Simulation summary

amorphous HfO2 (6.7 F nm⁻²), ligand transfer F* + BBr3 → Br* + BFBr2, which hands Br to a top Hf atom (originally bonded to 5 F and 1 O), 1.19 nm² surface cell by r2SCAN+rVV10 (remark: one patch of a glass that a learned potential made; the surface is metastable, as it has a lower form) => zero-point correction to the adsorption energy before reaction 0.02 eV, zero-point correction to ΔEr, non-interacting reactants to non-interacting products 0.02 eV
β-Si3N4(0001) with 6.0 NH2 and 6.0 NH per nm², etch step (*N)2(*NH)SiBr + HCl(g) → (*N)2(*NH)SiCl + HBr(g) (HCl replacing Br), 1.50 nm² cell by r2SCAN+rVV10 (remark: a lower adsorbed state, with the proton already passed, may exist) => ZPE correction to the reactant adsorption energy 0.04 eV
bare Ge(100), with buckled dimers (p(2×2)), reaction AlMe2(OiPr) → AlMe(OiPr)* + Me* (dissociative adsorption), 1.28 nm² cell by r2SCAN+rVV10 => zero-point energy correction to the adsorption energy before reaction 0.01 eV, ΔZPE of reaction (separated reactants → product) 0.05 eV